Simulation summary

Task: estimate the optB88-vdW result for FeSi-type AlPd.
Answer: density of states within about 0.4 eV of the Fermi level 0.269 states/eV per atom

Q: What does r2SCAN give for Bi substituting for Sn (9-fold site) in Y3NiSn5 (space group P31m) (1 in 15)?
A: The density of states within about 0.4 eV of the Fermi level is 0.562 states/eV per atom.

Q: What does PBEsol+D3(BJ) give for Sb substituting for Te in 1T-SiTe2 (space group P-3m1) (1 in 36) (remark: doubtful)?
A: The density of states within about 0.4 eV of the Fermi level is 0.439 states/eV per atom.

Task: estimate the PBEsol result for a neutral La vacancy (next to 1 Al and 6 Sn) in La4AlSn3 (space group Pmm2) (32-atom cell).
Answer: density of states within about 0.4 eV of the Fermi level 0.850 states/eV per atom

Q: What does HSE12s give for a substitutional Li impurity at the Zn site (site 3 of 5) in intermetallic Ca2Zn7In (space group C222, #21) (1 in 21)?
A: The density of states within about 0.4 eV of the Fermi level is 0.379 states/eV per atom.

Q: What does BEEF-vdW give for a substitutional Cu impurity at the Au site (next to 6 Al and 4 Au) in intermetallic Au3Al2 (space group Pnma, #62) (1 in 24)?
A: The density of states within about 0.4 eV of the Fermi level is 0.240 states/eV per atom.

Q: What does HSE06 give for neutral C at an interstitial site in Fe7B3 (iron boride) (space group P63mc, #186) (40-atom cell)?
A: The density of states within about 0.4 eV of the Fermi level is 0.242 states/eV per atom, the spin polarisation near the Fermi level is -19.25 %, the net spin moment of the cell is 69.59 μB and the largest spin moment on one atom is 2.921 μB.

Q: What does PBEsol give for Zn substituting for Ga in YCu3Ga2 (space group P6/mmm) (1 in 12)?
A: The density of states within about 0.4 eV of the Fermi level is 0.475 states/eV per atom.

Q: What does HSE06 give for a neutral Zn vacancy (site 4 of 5) in Y2AuZn7 (space group P-4m2) (30-atom cell)?
A: The density of states within about 0.4 eV of the Fermi level is 0.444 states/eV per atom.

Task: estimate the HSEsol result for Sc8P4Se3S (space group Fmm2).
Answer: density of states within about 0.4 eV of the Fermi level 0.296 states/eV per atom

Q: What does LDA give for neutral Hf on the vanadium site in intermetallic HfVMn4 (space group F-43m, #216) (24-atom cell)?
A: The density of states within about 0.4 eV of the Fermi level is 1.541 states/eV per atom, the spin polarisation near the Fermi level is 12.05 %, the net spin moment of the cell is 9.214 μB and the largest spin moment on one atom is 0.708 μB.

Q: What does r2SCAN give for a substitutional Zn impurity at the In site in InAl2C (indium aluminum carbide) (space group P63/mmc, #194) (1 in 8)?
A: The density of states within about 0.4 eV of the Fermi level is 0.168 states/eV per atom.